Compound & Symmetry & Functional & Result \\
\hline
Ga$_4$NPAs$_2$ & Aem2, orthorhombic & GFN1-xTB (tight binding) & total-energy difference E − E(ordered I$\bar{4}$) 3.013 meV atom⁻¹ \\
In$_3$Ga$_2$AlAs$_6$ & P3m1, trigonal & r²SCAN & average electron effective mass 0.04 m₀ \\